DFT results

| Formula | Symmetry | System | Theory | Result |
|---|---|---|---|---|
| CuPS | Pnma | Se dopant on a P site (Se_P), 1 in 8 | r2SCAN meta-GGA | lattice constant a 11.07 Å; lattice constant b 3.735 Å; lattice constant c 5.135 Å; mean distance from the doped site to its 4 nearest neighbours 2.416 Å; change in volume per atom 2.315 % |
| IrRhZnAl | F-43m | (110) surface, 4.2 Å film | r2SCAN+SOC | work function 4.86 eV |